First-principles data

1. Li3Mn2GeP (P4mm): r2SCAN theoretical density 3.64 g cm⁻³, ΔE vs. competing phases 10 meV per atom, energy of cohesion 3.16 eV/atom
2. Ba2ScSbO6 (Fm-3m): r2SCAN theoretical density 6.42 g cm⁻³, ΔE vs. competing phases -126 meV per atom, energy of cohesion 5.72 eV/atom; vs measured: Ba2ScSbO6 (tetragonal): density 6.54 g/cm³
3. Rb₂AgCrCl₆ (P3̄m1, no. 164): r2SCAN+U theoretical density 3.20 g cm⁻³, ΔE vs. competing phases 9 meV per atom
4. Sr₃HfNb₂O₉ (C2/c, no. 15): r2SCAN theoretical density 6.41 g cm⁻³, ΔE vs. competing phases 25 meV per atom, energy of cohesion 6.60 eV/atom, D(EF) 0.15 per eV per atom
5. Li₂AlMoO₄ (R3̄m, no. 166): HSE06 theoretical density 4.98 g cm⁻³
6. TaVB2 (Amm2), no spin: r2SCAN theoretical density 10.35 g cm⁻³, energy of cohesion 7.12 eV/atom, D(EF) 0.25 per eV per atom
7. RbAlO₂ (Cmce, no. 64): PBE theoretical density 3.44 g cm⁻³, energy of cohesion 5.10 eV/atom
8. Ba₂InO₃I (P4/nmm, no. 129): r2SCAN+rVV10 theoretical density 6.16 g cm⁻³, ΔE vs. competing phases -6 meV per atom, energy of cohesion 4.88 eV/atom
9. TaIrGe (Pnma, no. 62): PBE theoretical density 15.66 g cm⁻³, ΔE vs. competing phases 4 meV per atom, energy of cohesion 6.84 eV/atom, D(EF) 0.21 per eV per atom
10. NaAgFe2Se4 (Cm): r2SCAN+rVV10 theoretical density 4.57 g cm⁻³, energy of cohesion 3.54 eV/atom
11. MnFeSe₂ (I4̄2d, no. 122): r2SCAN theoretical density 4.72 g cm⁻³, ΔE vs. competing phases 62 meV per atom, energy of cohesion 3.85 eV/atom
12. Ag₂La₂MgTe₅ (R3m, no. 160): r2SCAN+rVV10 theoretical density 5.70 g cm⁻³, ΔE vs. competing phases 68 meV per atom, energy of cohesion 4.04 eV/atom
13. Au3Zn (Imma): r2SCAN theoretical density 16.34 g cm⁻³, ΔE vs. competing phases 27 meV per atom, energy of cohesion 3.06 eV/atom, D(EF) 0.30 per eV per atom
14. CaCoF₄ (P2/c, no. 13): r2SCAN+U theoretical density 3.88 g cm⁻³, ΔE vs. competing phases 15 meV per atom
15. CsSnI3 (R-3c): r2SCAN+rVV10 theoretical density 4.55 g cm⁻³, ΔE vs. competing phases 23 meV per atom, energy of cohesion 2.77 eV/atom
16. MgMnO2(OH)2 (C2/m): PBE theoretical density 3.36 g cm⁻³, ΔE vs. competing phases -1 meV per atom, energy of cohesion 4.54 eV/atom
17. NiFeO₂(OH) (R3m, no. 160): r2SCAN+U+rVV10 theoretical density 4.85 g cm⁻³, ΔE vs. competing phases 43 meV per atom
18. U₂Ru₂Sn (P4/mbm, no. 127): PBEsol theoretical density 13.81 g cm⁻³, D(EF) 1.09 per eV per atom
19. Ge₂As₂Te₅ (P3̄m1, no. 164): r2SCAN+rVV10 theoretical density 6.22 g cm⁻³, energy of cohesion 2.99 eV/atom, D(EF) 0.07 per eV per atom; vs measured: density 6.3 g/cm³ (trigonal, X-ray density)
20. MnO (Pmn2₁, no. 31): r2SCAN theoretical density 4.45 g cm⁻³, ΔE vs. competing phases 40 meV per atom, energy of cohesion 4.90 eV/atom; vs measured: MnO (Fm-3m): density 5.4 g/cm³ (298 K), cohesive energy 915.1 kJ/mol (enthalpy of atomisation at 298 K)
21. Mn₂CrCl₆ (Pnnm, no. 58): r2SCAN+U theoretical density 3.04 g cm⁻³, ΔE vs. competing phases 27 meV per atom
22. LiO3 (P42nm): r2SCAN theoretical density 2.03 g cm⁻³, energy of cohesion 3.12 eV/atom
23. SmZn2 (Fd-3m): r2SCAN theoretical density 8.03 g cm⁻³, D(EF) 0.409 per eV per atom
24. BaC₂O₄·H₂O (C2/m, no. 12): PBE theoretical density 3.30 g cm⁻³, ΔE vs. competing phases 61 meV per atom, energy of cohesion 5.38 eV/atom
25. Cr₂NiP (I4̄, no. 82): r2SCAN theoretical density 6.46 g cm⁻³, ΔE vs. competing phases 174 meV per atom, energy of cohesion 4.04 eV/atom, D(EF) 0.68 per eV per atom
26. NaTiF₄ (Pbcn, no. 60): r2SCAN+U theoretical density 3.08 g cm⁻³, ΔE vs. competing phases -24 meV per atom
27. GaVO₄ (I4̄, no. 82): PBE theoretical density 2.44 g cm⁻³, ΔE vs. competing phases -42 meV per atom, energy of cohesion 5.56 eV/atom
28. LiMn₁₅O₃₂ (Fmmm, no. 69): r2SCAN+U theoretical density 5.00 g cm⁻³, ΔE vs. competing phases 74 meV per atom, D(EF) 0.22 per eV per atom
29. beta-SrHfS₃: r2SCAN+rVV10 theoretical density 5.23 g cm⁻³, ΔE vs. competing phases 12 meV per atom, energy of cohesion 5.68 eV/atom
30. RbNiCrF₆ (F4̄3m, no. 216): r2SCAN+U theoretical density 4.15 g cm⁻³, ΔE vs. competing phases 52 meV per atom
31. SrCu₃Mn₄O₁₂ (Im3̄, no. 204): r2SCAN theoretical density 6.08 g cm⁻³, ΔE vs. competing phases 4 meV per atom, energy of cohesion 4.81 eV/atom
32. ZrPt₂Cu (Pmmn, no. 59): r2SCAN theoretical density 14.39 g cm⁻³, ΔE vs. competing phases -33 meV per atom, energy of cohesion 6.13 eV/atom, D(EF) 0.35 per eV per atom